Simulation summary

Task: estimate the transition-state theory on optB88-vdW//r2SCAN+rVV10 result for MoCl5 adsorbed on a full inhibitor layer of methanethiol (bound by MeSH → CH3S* + ½ H2; 6.2 per nm²), less one molecule per cell, on bare TiN(100) (1.78 nm² cell) (remark: not checked against measurements; it binds more strongly between the inhibitors; its electronic state is in doubt; the adsorbed precursor is ionized, so this holds only at about one per cell; with estimated vibrations).
Answer: Arrhenius activation energy of molecular desorption at 400 °C 1.21 eV, log10 of the molecular desorption rate constant in s⁻¹ at 250 °C 5.1, log10 of the molecular desorption rate constant in s⁻¹ at 400 °C 7.8 and log10 of the molecular desorption rate constant in s⁻¹ at 550 °C 9.4

Q: What does transition-state theory on optB88-vdW//r2SCAN+rVV10 give for TiCl4 adsorbed on a full inhibitor layer of acetic acid (bound by AcOH → C2H3O2* + ½ H2; 7.6 per nm²) on bare Ru(0001) slab (1.57 nm² cell) (remark: not checked against measurements; the adsorbed precursor is ionized, so this holds only at about one per cell; with estimated vibrations)?
A: The Arrhenius activation energy of molecular desorption at 250 °C is 0.67 eV, the log10 of the molecular desorption rate constant in s⁻¹ at 150 °C is 8.1, the log10 of the molecular desorption rate constant in s⁻¹ at 250 °C is 9.7 and the log10 of the molecular desorption rate constant in s⁻¹ at 350 °C is 10.7.

Task: estimate the transition-state theory on rev-vdW-DF2//r2SCAN+rVV10 result for MoO2Cl2 adsorbed on a full inhibitor layer of aniline (bound by aniline + OH* → C6H6N* + H2O; 4.3 per nm²), less one molecule per cell, on a-InGaZnO4 with an OH site density of 6.9 sites/nm² (1.16 nm² cell) (remark: not checked against measurements; one patch of a glass that a learned potential made; the slab has a lower form; with estimated vibrations).
Answer: Arrhenius activation energy of molecular desorption at 400 °C 0.68 eV, log10 of the molecular desorption rate constant in s⁻¹ at 250 °C 10.4, log10 of the molecular desorption rate constant in s⁻¹ at 400 °C 11.9 and log10 of the molecular desorption rate constant in s⁻¹ at 550 °C 12.8

Q: What does transition-state theory on HSE06-D3(BJ)//r2SCAN+rVV10 give for bis(acetylacetonato)dicarbonylruthenium adsorbed on methylated amorphous SiO2 (a model of SiOCH), with 2.8 Si-CH3 and 1.4 OH per nm² (1.45 nm² cell) (remark: not checked against measurements; one patch of a glass that a learned potential made; the slab may have a lower form)?
A: The Arrhenius activation energy of molecular desorption at 250 °C is 1.08 eV, the log10 of the molecular desorption rate constant in s⁻¹ at 150 °C is 6.9, the log10 of the molecular desorption rate constant in s⁻¹ at 250 °C is 9.4, the log10 of the molecular desorption rate constant in s⁻¹ at 350 °C is 11.0 and the log10 of the molecular desorption rate constant in s⁻¹ at 450 °C is 12.2.

Task: estimate the transition-state theory on r2SCAN+rVV10 result for MoCl5 adsorbed on a full inhibitor layer of hexanethiol (bound by HexSH → C6H13S* + ½ H2; 6.1 per nm²) on bare W(110) slab (1.48 nm² cell) (remark: not checked against measurements; each molecule is taken to wait as the bound ion; the adsorbed precursor is ionized, so this holds only at about one per cell; with estimated vibrations).
Answer: Arrhenius activation energy of molecular desorption at 400 °C 1.26 eV, log10 of the desorption prefactor of the molecularly adsorbed species in s⁻¹ at 400 °C 16.8, log10 of the molecular desorption rate constant in s⁻¹ at 250 °C 4.6, log10 of the molecular desorption rate constant in s⁻¹ at 400 °C 7.4 and log10 of the molecular desorption rate constant in s⁻¹ at 550 °C 9.1

Q: What does transition-state theory on optB88-vdW//r2SCAN+rVV10 give for SiCl4 adsorbed on bare Si(100), with buckled dimers (p(2×2)) (1.18 nm² cell) (remark: not checked against measurements)?
A: The Arrhenius activation energy of molecular desorption at 250 °C is 0.43 eV, the log10 of the molecular desorption rate constant in s⁻¹ at 150 °C is 10.4, the log10 of the molecular desorption rate constant in s⁻¹ at 250 °C is 11.4, the log10 of the molecular desorption rate constant in s⁻¹ at 350 °C is 12.1 and the log10 of the molecular desorption rate constant in s⁻¹ at 450 °C is 12.5.

Q: What does transition-state theory on r2SCAN+rVV10 give for bis(cyclopentadienyl)dihydridomolybdenum adsorbed on a full inhibitor layer of acetylacetone (enol) (bound by Hacac + OH* → C5H7O2* + H2O; 3.6 per nm²), less one molecule per cell, on a-Al2O3 with an OH site density of 7.2 sites/nm² (1.11 nm² cell) (remark: not checked against measurements; one patch of a glass that a learned potential made; the slab has a lower form; with estimated vibrations)?
A: The Arrhenius activation energy of molecular desorption at 250 °C is 0.55 eV, the log10 of the desorption prefactor of the molecularly adsorbed species in s⁻¹ at 250 °C is 17.0, the log10 of the molecular desorption rate constant in s⁻¹ at 150 °C is 10.5, the log10 of the molecular desorption rate constant in s⁻¹ at 250 °C is 11.8 and the log10 of the molecular desorption rate constant in s⁻¹ at 350 °C is 12.6.

Q: What does transition-state theory on ωB97M-V//r2SCAN+rVV10 give for tetrakis(tert-butoxo)hafnium adsorbed on a full inhibitor layer of acetylacetone (enol) (bound by Hacac + OH* → C5H7O2* + H2O; 3.3 per nm²), less one molecule per cell, on a-HfO2 with an OH site density of 6.7 sites/nm² (1.19 nm² cell) (remark: not checked against measurements; crowded by its periodic images; one patch of a glass that a learned potential made; with estimated vibrations)?
A: The Arrhenius activation energy of molecular desorption at 250 °C is 0.95 eV, the log10 of the molecular desorption rate constant in s⁻¹ at 150 °C is 9.5 and the log10 of the molecular desorption rate constant in s⁻¹ at 250 °C is 11.7.